formula & space group & case & method & remark & result \\
\hline
gas-phase abstraction from WOCl$_4$ by SiCl$_3$ to form WOCl$_3$ and SiCl$_4$ & - & - & ωB97X-D3(BJ) & - & first product's Hirshfeld charge on tungsten 0.63 e; Si-Cl bond length in the second product (bond formed by the reaction) 2.02 Å; Mayer bond order of the new Si-Cl bond in the second product 1.25; Hirshfeld charge on Si in the second product 0.34 e \\
interstitial H in amorphous InGaZnO4 (cooled at 270 K/ps) & - & 168-atom sample no. 5 & DFT (r2SCAN) & a learned potential made the glass; not checked against measurements & average site energy over all O sites, referenced to the lowest-energy configuration found, q = +1 0.72 eV; energy standard deviation across all O sites, charge +1 0.42 eV \\
Rh(C2H4)Cp adsorbed on Rh(111) & - & - & rev-vdW-DF2 & - & nearest-neighbour distance from adsorbate Rh to surface Rh 2.46 Å; nearest-neighbour C_ads–Rh_surf distance 2.11 Å; largest Rh-C bond length inside the adsorbate 2.14 Å; length of the longest C-C bond within the adsorbed species 1.49 Å; intramolecular Rh–H bond length of the adsorbed species 1.94 Å; intramolecular C–H bond length of the adsorbed species 1.16 Å \\
formation of the [Sn(HO$_2$)(OH)$_4$(H$_2$O)]⁻ anion by H⁺ release from aqueous [Sn(HO$_2$)(OH)$_3$(H$_2$O)$_2$] & - & ligand, in any protonation state: peroxide & PBE0-D3(BJ)/SMD//B3LYP-D4 with 12 explicit outer waters & the same calculation in ωB97M-V/SMD missed its lab check; the method's mean absolute error on like measurements is 2.2 log units & pKa (25 °C) 3.6 \\
adsorbate-free rutile-type SnO$_2$(110) & - & ligand transfer O* + SO2Cl2 → O-SO2Cl* + Cl*, which hands Cl to a top Sn atom (originally bonded to 5 O), surface unit cell of 1.29 nm² & transition-state theory on r2SCAN+rVV10 & not checked against measurements; a higher saddle may lie on the way; sensitive to the slab's thickness; the barrier may be largely the molecule's release from another site & base-10 logarithm of the forward rate per unoccupied site in s⁻¹, from the gas at 1 Torr, 250 °C 0.5; base-10 logarithm of the forward rate per unoccupied site in s⁻¹, from the gas at 1 Torr, 350 °C 0.5; log10 of the first-order rate constant in s⁻¹ for reaction of the adsorbed reactant at 150 °C -1.4; log10 of the first-order rate constant in s⁻¹ for reaction of the adsorbed reactant at 250 °C 1.3; log10 of the first-order rate constant in s⁻¹ for reaction of the adsorbed reactant at 350 °C 3.2 \\
HfAl$_2$O$_5$ in non-crystalline form & - & reaction Hf-O + HF → Hf-F + H-O of one molecule with one Hf-O bond, at one 2.07 Å bond picked for a low product, with the attacked Hf bonded to 7 O, and the leaving O to 2 Al and 1 Hf at angles of 103° and 104° to the bond, in the product & r2SCAN+rVV10 & a learned potential made the glass; other bonds change too; the molecule splits at another bond first; the attacked bond doesn't fully break & atoms-in-molecules (AIM) charge on the Hf undergoing attack 2.67 e; partial charge (Bader) on the leaving O -1.44 e; atoms-in-molecules (AIM) net charge of the molecule's fluorine -0.74 e; Bader charge on the transferred H atom 0.66 e \\
V_O near the SiO$_2$/GaN interface on the polar faces of GaN & - & GaN(000$\bar{1}$)/a-SiO$_2$, N face, interface 2, 4.8 Å into a-SiO$_2$, site coordinated by 2 Si & HISS & one site in one model; a nearby site is lower; a lower state of another sort isn't counted; the same calculation in HSE06 missed its lab check & effective Hubbard correlation energy U of the defect at charge +1 -0.46 eV \\
AlN & - & Ru-on-Al substitution, charge +1, atom: N with 3 Al at 1.91 to 1.92 Å and 1 Ru at 1.95 Å, 1.9 Å from the defect & PBEsol ΔSCF on r2SCAN geometries & such values missed their lab check & ΔBE(N 1s) vs. defect-free bulk 1.00 eV \\
amorphous In-Ga-Zn oxide (In:Ga:Zn = 3:1:1) & - & O atom (of those within 4 Å) whose 1s level changes most at an O vacancy (charge 0) & r2SCAN with a full core hole & such values missed their lab check; a learned potential made the glass; some sites may ionize in a larger cell; some sites include a lasting rearrangement of the glass & O K-edge XANES onset energy shift with respect to the same atom in the defect-free host, 16-site average -0.28 eV; ΔE$_{onset}$ (O K-edge XAS, same atom with defect minus without, min over 16 sites) -0.79 eV; change in onset energy of an atom's O K-edge absorption on introducing the defect, highest of 16 sites -0.02 eV; 1σ dispersion of the change in onset position of the oxygen K absorption edge over 16 sites 0.24 eV; shift of the onset of the O K-edge absorption (relative to the same atom without the defect, mean over the 3 sites where it's bonded to 3 In) -0.39 eV; O K-edge XAS onset shift vs. the same atom without the defect (mean of the 3 sites with 3 In and 1 Ga nearest neighbors) -0.46 eV \\
rock-salt NbC & Fm-3m & - & r2SCAN with spin–orbit coupling + Boltzmann transport & the same calculation in r2SCAN missed its lab check; the mean free path is too short for Boltzmann transport to be reliable & electron mean free path λ at 295 K, from the ρλ product and the phonon-limited resistivity 2.91 nm; current-weighted mean electron scattering length λ$_{mfp}$ at 295 K 3.04 nm \\
gas-phase DEA reaction AsOF$_3$ + e⁻ → AsF$_3$⁻ + O & - & - & CCSD(T)//ωB97X-D3(BJ) & not checked against measurements & thermochemical threshold E$_{th}$(0 K) 2.45 eV \\
Nb3Al & Pm-3n & interstitial Al & r2SCAN + defect scattering theory & not checked against measurements; the lattice has imaginary phonons in one or more functionals; may not be converged with the cell's size; a host atom left its site as it relaxed; may depend on the cell's size & residual resistivity per atomic percent in the dilute limit 62.2 μΩ cm per at.% \\
ordered Hf$_{0.5}$Zr$_{0.5}$O$_2$ & Pc & Ga-on-Hf substitution, polar orthorhombic phase, Hf and Zr in alternate (001) planes, charge 0, spin 1/2, about C1 symmetry, nucleus: Zr with 7 O at 2.01 to 2.36 Å, 2.36 Å from the atom with the most spin & hybrid DFT (HSE06) & a lower, rearranged state exists; the isotropic part is numerically unsure by about 3 MHz; the isotropic part lacks core polarization & zirconium-91 principal hyperfine coupling (smallest in magnitude) 5.75 MHz; ⁹¹Zr principal hyperfine coupling constant of intermediate magnitude 6.24 MHz; zirconium-91 principal hyperfine coupling (largest in magnitude) 6.73 MHz \\
adsorbed acac layer on Al/Sc-terminated Al$_3$Sc(111) & - & 1.16 nm² cell, acac: acetylacetonate & rev-vdW-DF2 & not checked against measurements; the surface itself rearranges; at best metastable in rev-vdW-DF2; a forced packing, past saturation & coverage-dependent average formation energy per adsorbate, θ = 4.3 nm⁻², relative to CH$_4$, H$_2$O and H$_2$ in the gas phase 3.97 eV \\
a-Si$_3$N$_4$ surface bearing 4.3 NH$_2$ groups and 4.3 NH groups per nm² & - & methoxo(methyl)bis(methylcyclopentadienyl)hafnium adsorbed on a full inhibitor layer of acetylacetone (enol) (bound by Hacac + NH2* → C5H7O2* + NH3; 3.4 per nm²), surface cell area 1.16 nm², p = 10 Pa & transition-state theory on rev-vdW-DF2//r2SCAN+rVV10 & not checked against measurements; one patch of a glass that a learned potential made; the slab has a lower form; with estimated vibrations & log10 of the fractional coverage of physisorbed or chemisorbed intact molecules in equilibrium with the gas at 250 °C, not counting reactions -8.8 \\
gaseous RuBr3⁺ & - & triplet, cation of: ruthenium tribromide & B2GP-PLYP-D3(BJ)//ωB97X-D3(BJ) & a ground state's spin is unsure & ΔE$_{elec}$ (quintet − triplet) 0.09 eV \\